{"compound": "cubic In2O3", "system": "palladium in an interstitial position (Pd(i))", "method": "G0W0@r²SCAN + r²SCAN relaxation energies", "remark": "a lower state may be missing; less sure for a partly filled d or f shell; the host's gap may be too narrow; not converged with the cell's size; not checked against measurements", "transition level above valence band (+1/0) [eV]": 2.83}
{"compound": "antipolar Pbca phase of ZrO2 with 6.25% cation-site Gd and 3.12% anion-site F substitution", "system": "fully relaxed Zr30Gd2O62F2 supercell, one special quasi-random structure", "method": "DFT (r2SCAN)", "remark": "not checked against measurements", "shortest edge of the pseudocubic cell [Å]": 5.068, "middle edge of the pseudocubic cell [Å]": 5.128, "longest edge of the pseudocubic cell [Å]": 5.291}
{"compound": "gaseous SeI⁻", "system": "singlet, anion of: selenium monoiodide", "method": "ωB97X-D3(BJ)", "zero-point energy [eV]": 0.016, "harmonic wavenumber [cm-1]": 251}
{"compound": "BPSG with an atomic ratio B:P:Si = 3:2:14 (modeled as Si28B6P4O75)", "system": "reaction B-O + HCl → B-Cl + H-O of one molecule with one B-O bond, at a representative 1.35 Å B–O bond, attacked B coordinated by 3 O, leaving O by 1 B and 1 Si, B–O–Si angle 142°", "method": "r²SCAN on r²SCAN+rVV10 geometries", "remark": "not checked against measurements; the glass is a bond-switching model", "energy of the molecule beside the bond before it reacts (relative to the free gas and the empty glass) [eV]": 0.09}
{"compound": "the reaction SiIOC(CH3)(CHC(CH3)(O))* → SiOC(CH3)(CHC(CH3)(O))* + I* on Si-terminated IrSi(011) (axes b < a < c)", "method": "r²SCAN+rVV10//rev-vdW-DF2", "remark": "the same calculation in rev-vdW-DF2 missed its lab check", "activation barrier from the adsorbed reactant [eV]": 0.93}
{"compound": "Cl atom elimination upon electron attachment to isolated AlCl(NH3) yielding Al(NH3)⁻ as fragments held weakly together", "method": "B2GP-PLYP-D3(BJ)//ωB97X-D3(BJ)", "remark": "not checked against measurements", "thermochemical threshold energy at 0 K [eV]": 5.09}
{"compound": "hydroxylated α-Al2O3(0001) with 15.3 bridging OH/nm²", "system": "reaction O-H* + Mo(NtBu)2(NMe2)2 → O-Mo(NtBu)2(NMe2)* + HNMe2 (first ligand exchange), A = 1.37 nm² per surface cell", "method": "HSE06-D3(BJ)//r²SCAN+rVV10", "remark": "not checked against measurements; other bonds change too", "reaction energy (from the separated reactants to the separated products) [eV]": -1.72, "reaction energy (from the separated reactants to the adsorbed products, before desorption) [eV]": -0.76}
{"compound": "reactant complex of the gas-phase oxidative addition Mo(CH2CHCH2)Cp(CO) + CH3OH → MoH(CH2CHCH2)(CH3O)Cp(CO)", "system": "multiplicity: singlet", "method": "ωB97X-D3(BJ)", "entropy at 298 K and 1 bar relative to the separated reactants [J/(mol K)]": -170.4, "total Hirshfeld charge on the first reactant's atoms [e]": -0.18}
{"compound": "clean (010) face of orthorhombic NiSi (Pnma, shortest axis b)", "system": "surface Ni atom (bonded to 4 Si, and to O of the adsorbate; 0.1 Å above the adsorbate-free surface's top heavy atom) beside intact adsorbed HCOOH, surface coverage 0.89 nm⁻²", "method": "r²SCAN+rVV10", "remark": "the thin slab distorts; the surface is metastable, as it has a lower form", "shortest bond length Ni-Si [Å]": 2.21, "longest bond length Ni-Si [Å]": 2.33, "bond length Ni-O (to the adsorbate) [Å]": 2.08}
{"compound": "the gas-phase reaction Al(CH3CH(CH3)O)(CH3)2 + B(OH)(OSiH3)2 → Al(OB(OSiH3)2)(CH3)2 + CH3CH(CH3)OH", "system": "second reactant: a molecular model of boron's hydroxyl; surface modeled: silica", "method": "ωB97X-D3(BJ)", "H-O distance (new bond in the second product) [Å]": 0.96, "H-O Mayer bond order (new bond in the second product)": 0.98}
{"compound": "gaseous Rh(CO)(CNMe)", "system": "name: carbonyl(methyl isocyanide)rhodium", "method": "ωB97X-D3(BJ)", "shortest Rh-C distance (center to ligand) [Å]": 1.899, "longest Rh-C distance (center to ligand) [Å]": 2.018, "C-Rh-C angle [degrees]": 180}
{"compound": "gas-phase dissociation SnH(NMe2)2 → Sn(NMe2)2 + H", "method": "ωB97M-V//ωB97X-D3(BJ)", "remark": "not checked against measurements", "bond dissociation energy at 0 K [eV]": 1.17}
{"compound": "h-BN", "space_group": "P63/mmc", "system": "Mg on B's site next to interstitial H, at the measured lattice, charge 0, Cs symmetry, local vibrational mode: the only one, mainly a stretch of N-H", "method": "DFT (r2SCAN)", "harmonic wavenumber [cm-1]": 3354, "harmonic wavenumber (D in place of the defect's H) [cm-1]": 2454, "harmonic wavenumber (¹⁵N in place of ¹⁴N at an N 1.02 Å from the defect's H) [cm-1]": 3347}
{"compound": "F_O in a-InGaZnO4", "system": "O site with bonds to Ga (1.85, 1.86 Å) and Zn (2.11 Å) before defect formation, εF at the CBM, μ = ½E(F2) and ½E(O2)", "method": "HISS", "remark": "a learned potential made the glass; not checked against measurements; one site in one model", "formation energy (charge +1) [eV]": -0.79}
{"compound": "isolated neutral Kr–Sr diatomic system", "system": "lowest state found, referenced to the free atoms", "method": "scalar-relativistic ωB97M-V", "remark": "not checked against measurements", "interaction energy (0.3 Å apart) [eV]": 8700.4, "interaction energy (0.35 Å apart) [eV]": 5868.4, "interaction energy (0.4 Å apart) [eV]": 4067.7, "interaction energy (0.45 Å apart) [eV]": 2942.1, "interaction energy (0.5 Å apart) [eV]": 2193.7, "interaction energy (0.6 Å apart) [eV]": 1179.8}
{"compound": "elementary step SiH3N(CH3)2* → SiH2N(CH3)2* + H* on the Ru/Si-terminated (110) surface of RuSi in the CsCl structure type", "method": "RPBE//rev-vdW-DF2", "remark": "not checked against measurements", "reaction energy (each species adsorbed separately) [eV]": -0.06}
{"compound": "bare Cu(111) surface", "system": "tetrakis(dimethylamido)hafnium adsorbed on a full inhibitor layer of 1-hexyne (bound by BuCCH → C6H9* + ½ H2; 6.1 per nm²), less one molecule per cell,, A = 1.48 nm² per cell", "method": "rev-vdW-DF2//r²SCAN+rVV10", "remark": "not checked against measurements; the reference layer relaxed to a lower form", "molecular adsorption energy (negative if bound) [eV]": -0.71}
{"compound": "zinc-blende InP", "space_group": "F-43m", "system": "H on P's site, neutral, H relaxed off the site, like an interstitial beside a vacancy", "method": "DFT (r2SCAN)", "displacement of H from the lattice site [Å]": 1.36}
{"compound": "rutile MgF2", "system": "silicon incorporated on the fluorine sublattice (Si(F))", "method": "r²SCAN with HSE06 band edges", "remark": "a further charge may be stable", "highest stable charge [e]": 3}
{"compound": "O-covered TiN(111) (1 ML O in the sites the next N layer would occupy), 1/3 of the O carrying H", "system": "reaction RuCp2 → C10H9Ru* + H* (by C-H scission; RuCp2 = bis(cyclopentadienyl)ruthenium), A = 0.93 nm² per cell", "method": "RPBE//r²SCAN+rVV10", "remark": "r2SCAN+rVV10 missed its lab check on barriers; a structure isn't fully relaxed", "activation barrier (from the adsorbed state) [eV]": 3.92, "transition-state energy (relative to the separated reactants) [eV]": 4.05}
{"compound": "gas-phase EI fragmentation pathway PH2(SH) + e⁻ → PH(SH) + H⁺ + 2e⁻", "method": "CCSD(T)//ωB97X-D3(BJ)", "remark": "not checked against measurements", "thermochemical threshold energy at 0 K [eV]": 16.78}
{"compound": "hydrolytic scission of the Si–N linkage of Si(OSiH3)3-NHSiH3, a molecular model of silicon oxynitride, facilitated by H3PO4 in aqueous medium", "system": "microsolvated by 3 extra waters, 1 mol/L etchant, associative route", "method": "ωB97M-V/SMD//B3LYP-D4", "remark": "this method missed its lab check", "electronic energy of the reactant complex relative to the separated reactants [kJ/mol]": -36.9, "electronic energy of the first transition state relative to the separated reactants (Si-O forms) [kJ/mol]": -16.9, "electronic energy of the first intermediate relative to the separated reactants (adduct) [kJ/mol]": -32.7, "electronic energy of the second transition state relative to the separated reactants (H transfer) [kJ/mol]": -20.7, "electronic energy of the second intermediate relative to the separated reactants (adduct) [kJ/mol]": -56.9, "electronic energy of the third transition state relative to the separated reactants (Si-N breaks) [kJ/mol]": -44.0}
{"compound": "gas-phase ion-pair formation e⁻ + InMe2(OH) → InMe2⁺ + OH⁻ + e⁻", "method": "B2GP-PLYP-D3(BJ)//ωB97X-D3(BJ)", "remark": "not checked against measurements", "thermochemical threshold energy at 0 K [eV]": 8.02}
{"compound": "the aqueous equilibrium [Sn(OH)4(H2O)2] + C6H6O2 ⇌ [Sn(C6H4O2)(OH)2(H2O)2] + 2 H2O", "system": "ligand, in any protonation state: catecholate", "method": "LC-ωPBE-D3(BJ)/SMD//B3LYP-D4 with no outer waters", "remark": "not checked against measurements, and ωB97M-V/SMD's mean absolute error on binding constants is 8.1 log units", "log10 of the equilibrium constant at 25 °C": 5.5}
{"compound": "S substituting for Ir at the Σ5 (310)[001] symmetric tilt grain boundary in IrAl with the CsCl structure", "system": "solute coverage of one atom per 0.85 nm²", "method": "DFT (PBEsol)", "remark": "not checked against measurements; a lower, rearranged form isn't counted", "Rice-Wang change in the work of separation per solute atom (negative if embrittling) (solute at its most stable site on either fracture surface) [eV]": -1.76}
{"compound": "the reaction RuO4(g) + 4 HCHO(g) → Ru(s) + 4 CO2(g) + 4 H2(g)", "method": "ωB97M-V with measured sublimation enthalpies", "remark": "this method missed its lab check", "reaction enthalpy at 298 K [eV]": -11.27}
{"compound": "gaseous Si(OH)(OEt)", "system": "name: ethoxo(hydroxo)silicon", "method": "binary-encounter-Bethe (BEB) theory on Hartree-Fock orbitals with an ωB97M-V threshold", "remark": "not checked against measurements", "peak total electron-impact ionization cross section [Å²]": 11.3, "electron energy at the peak of the ionization cross section [eV]": 80}
{"compound": "beta-Si3N4", "system": "phosphorus–titanium complex (P(Si)–Ti(Si)), charge 0, C1 symmetry, local vibrational mode: the only one, mainly a stretch of N-P", "method": "PBEsol at r²SCAN's lattice", "remark": "may lie within the host's longitudinal optical band", "harmonic wavenumber [cm-1]": 1137}
{"compound": "the aqueous cleavage of the Si-C bond of SiF3-CH3 (a cluster model of a low-k organosilicate) by HF2⁻", "system": "3 further explicit waters, etchant at 1 mol/L, associative path", "method": "ωB97M-V/SMD//B3LYP-D4", "remark": "this method missed its lab check", "Gibbs energy barrier at 25 °C (largest rise from the reactants or any minimum reached first) [kJ/mol]": 107.1, "log10 of the Eyring rate per bond in s⁻¹ (25 °C, 1 mol/L of etchant)": -6.0, "log10 of the second-order Eyring rate constant per bond in L mol⁻¹ s⁻¹ (25 °C, dilute limit)": -6.0}
{"compound": "anatase polymorph of TiO2 with 1 O-site vacancy and substitution of 1 Ti by Sr per 12 formula units", "system": "lowest in energy of the arrangements tried, cell shape and volume relaxed, space group P1, parent anatase cell axes with a ≤ b", "method": "DFT-LDA", "remark": "the same calculation in PBEsol on the r2SCAN+rVV10 structure missed its lab check; the anatase cell is partly reconstructed", "optical permittivity along a": 6.01, "optical permittivity along b": 6.25, "optical permittivity along c": 5.64}
{"compound": "Cu_6 on unpassivated Ge(100) p(2×2) (buckled-dimer reconstruction)", "system": "lowest-energy isomer identified, without surface reaction", "method": "HSE06+D3(BJ)//r²SCAN+rVV10", "remark": "the same calculation in r2SCAN+rVV10 missed its lab check; an atom lies within the surface", "binding energy per atom against free atoms (positive if bound) [eV]": 2.95, "energy to split into adsorbed clusters of 4 and 2 atoms [eV]": 0.05}
{"compound": "isolated neutral Co–Sr diatomic system", "system": "lowest state found, referenced to the free atoms", "method": "scalar-relativistic ωB97M-V", "remark": "not checked against measurements", "interaction energy (0.25 Å apart) [eV]": 10458.6, "interaction energy (0.3 Å apart) [eV]": 6892.7, "interaction energy (0.35 Å apart) [eV]": 4565.7, "interaction energy (0.4 Å apart) [eV]": 3160.1, "interaction energy (0.45 Å apart) [eV]": 2271.2, "interaction energy (0.5 Å apart) [eV]": 1659.5}